Simulation summary

We ran HSEsol on the (10-10) B6 Sc1 V2 surface in P6/mmm (13.6 Å thick film) (remark: doubtful: it includes the strain energy of another functional's geometry) and found that its E_surf is 4.41 J/m². We ran GGA-PBEsol on the (110) ordered InAs0.5Sb0.5 surface in Pmc21 (11.6 Å thick film) and found that its E_surf is 0.43 J/m². When the (001) surface of RuGeSi in P4/nmm (10.7 Å film) is calculated with mBEEF (remark: doubtful: it includes the strain energy of another functional's geometry), the E_surf is 1.20 J/m². When the (100) surface of Y4Al2O in I4/mmm (4.5 Å film) is calculated with GGA-PBEsol, the E_surf is 1.13 J/m². We ran DFT-LDA on the (110) Ga2 Mg4 N1 surface in I41/amd (6.0 Å thick film) (remark: doubtful: it includes the strain energy of another functional's geometry) and found that its E_surf is 1.21 J/m². We ran GGA-PBEsol on the (100) surface of Sc3Se2S in Immm (9.4 Å film) and found that its E_surf is 1.03 J/m². When the (010) surface of Ti4MoBi in C2/m (3.4 Å film) is calculated with DFT-LDA (remark: doubtful: it includes the strain energy of another functional's geometry), the E_surf is 2.09 J/m². When the (11-20) Ba1 Sb2 Th1 surface in R-3m (4.6 Å thick film) is calculated with GGA-PBEsol, the E_surf is 0.74 J/m². We ran MACE-MPA-0 (machine-learned potential) on the (100) Mg1 O6 Rh1 Sr2 surface in I4/m (8.3 Å thick film) (remark: not the ground state) and found that its E_surf is 1.02 J/m². When the (110) Ni1 Ru4 Y5 surface in P4/mmm (9.5 Å thick film) is calculated with optB86b-vdW (remark: doubtful: it includes the strain energy of another functional's geometry), the E_surf is 1.78 J/m². We ran SevenNet-l3i5 (machine-learned potential) on the (101) Cr1 V8 surface in I4/mmm (5.6 Å thick film) and found that its E_surf is 2.88 J/m². We ran MACE-MPA-0 (machine-learned potential) on the (100) surface of FePt2Ni8 in C2/m (6.2 Å film) and found that its E_surf is 2.23 J/m². We ran r²SCAN on the (110) Mo1 Pd1 V2 surface in P4/mmm (6.5 Å thick film) and found that its E_surf is 2.33 J/m². We ran HSE on the (010) Au3 In5 Sb1 surface in Imm2 (13.9 Å thick film) (remark: doubtful: it includes the strain energy of another functional's geometry) and found that its E_surf is 0.60 J/m². When the (100) Pd3 Se2 surface in Cmcm (5.4 Å thick film) is calculated with HSE (remark: doubtful: it includes the strain energy of another functional's geometry), the E_surf is 0.48 J/m². We ran PET-OMat-S (machine-learned potential) on the (001) Ca6 Sn1 Zn5 surface in Immm (7.7 Å thick film) and found that its E_surf is 0.56 J/m².